Computed values

In the lab, unstrained InSb (zincblende, F-43m) shows a band gap of 0.18 eV (298 K). Within HSE12s, InSb-IV (Cmcm) (uniaxial strain ∥ [100]: +2.4%) is found to have a calculated band gap E_g of 0.00 eV. MnFe3 (Pm-3m) was studied in HSE06, where its calculated band gap E_g equals 0.00 eV. Ra2AsI (R-3m) was studied in HSE06, where its calculated band gap E_g equals 1.92 eV. Within r2SCAN+D3(BJ), MgCdZn2S4 (I-42m) (+1.5% uniaxial strain along [110], other dimensions held) is found to have a calculated band gap E_g of 2.52 eV. Li2SrI4 (C2/m) was studied in HSE06, where its calculated band gap E_g equals 5.11 eV. Within DD-r2SCANH, Lu2Hf2O7 (C2/m) (lattice parameters set to La2Hf2O7 values) is found to have a calculated band gap E_g of 6.65 eV. BaCuSn3 (I4mm) was studied in PBEsol+D3, where its calculated band gap E_g equals 0.00 eV. CuGePS (R3m) (+1.12% shear strain between [1-100] and [11-20]) was studied in HISS (remark: doubtful), where its calculated band gap E_g equals 0.95 eV. Within DD-RSH-CAM, BeZnSTe (R3m) is found to have a calculated band gap E_g of 1.92 eV. Mg3Hg2ZnSe6 (P3m1) was studied in DSH, where its calculated band gap E_g equals 1.51 eV. Within LDA, HgSnS (Pmn2_1) (remark: doubtful: it relaxed to a cell whose proportions differ from the given one's by over 8%) is found to have a calculated band gap E_g of 0.00 eV. BaSr2CaPd (P4/mmm) was studied in HSE12s, where its calculated band gap E_g equals 0.00 eV. Within MS1, Nb6PtAu (Pm-3) is found to have a calculated band gap E_g of 0.00 eV. Within vdW-DF-cx, Hf2CoP (Amm2) is found to have a calculated band gap E_g of 0.00 eV. Within HSE06, Li2H4O2BrI (Pmm2) (uniaxial strain ∥ [001]: -1%) is found to have a calculated band gap E_g of 5.00 eV. TiSn3S3Se5 (P3m1) was studied in HSE06+D3(BJ), where its calculated band gap E_g equals 1.00 eV.